First-principles data

Q: What does PBE give for Si2GeO6 (C2)?
A: The electron effective mass is 0.54 m_e.

Task: estimate the LDA result for Sc$_{2}$ZnSiO$_{6}$ (I4/m).
Answer: electron effective mass 1.33 m_e

Task: estimate the PBEsol result for alpha-quartz SiO$_{2}$ (P3$_{2}$21) ((11$\bar{2}$0) in-plane biaxial strain of +1.5%).
Answer: electron effective mass 0.51 m_e
In the lab, SiO2 (amorphous) shows an electron mass of 0.5 m_e (film, tunnelling effective mass, thermally grown thin oxide, Fowler-Nordheim tunnelling).

Task: estimate the GFN1-xTB (tight binding) result for AlB$_{5}$P$_{6}$ (Cm) (uniaxial [100] strain of +1.6%, laterally clamped).
Answer: electron effective mass 0.15 m_e

Q: What does WC give for ZnCdTe$_{2}$ (R3m) ((0001) in-plane biaxial strain of -1.2%)?
A: The electron effective mass is 0.05 m_e.

Q: What does PBE give for YLa$_{3}$O$_{6}$ (P3m1) ((0001) in-plane biaxial strain of +0.5%) (remark: doubtful)?
A: The electron effective mass is 1.28 m_e.

Task: estimate the r²SCAN+rVV10 result for GeBi$_{2}$Te$_{4}$ (R$\bar{3}$m).
Answer: electron effective mass 0.15 m_e

Q: What does PBEsol give for Hf$_{2}$N$_{2}$O (Cm) (under +6.75% shear between [010] and [100])?
A: The electron effective mass is 1.12 m_e.